- Na3As-type Rb3Sb: r2SCAN+rVV10 calculated E_gap 0.42 eV [lab value: Rb3Sb (cubic, Li3Bi type, Fm-3m): band gap = 1.0 eV (p-type)]
- cubic thallium lutetium selenide TlLuSe2 (Fd-3m): r2SCAN+rVV10 volume per atom 27.4 Å³ per atom
- tetragonal Ba-Hg-In compound BaHg2In2 (I4/mmm): DFT-r2SCAN mass density 8.84 g/cm3, energy above the lowest-energy combination of other phases -10 meV atom⁻¹, cohesive energy 2.05 eV per atom, N(EF) 0.41 per eV per atom
- Hf6CoBe2 (Immm): DFT-r2SCAN maximum local magnetic moment 1.04 μ_B, net magnetization 0.00 T, unsigned degree of spin polarisation at EF 0.0 %, ferromagnetic stabilization energy relative to the lowest competing magnetic order -10 meV per magnetic atom
- MnCo4Ga2Al (P4/mmm): DFT-r2SCAN mass density 8.15 g/cm3, energy above the lowest-energy combination of other phases 4 meV atom⁻¹, cohesive energy 4.22 eV per atom, N(EF) 0.36 per eV per atom
- tetragonal barium manganese antimonide BaMn5Sb4 (I-4m2): r2SCAN+rVV10 magnetization M 0.50 μB per atom
- orthorhombic thorium rhodium boride ThRh2B2 (Fddd): DFT-r2SCAN formation energy -0.71 eV per atom
- chalcopyrite CuBS2: r2SCAN+rVV10 mass density 4.13 g/cm3, energy above the lowest-energy combination of other phases -23 meV atom⁻¹, cohesive energy 4.60 eV per atom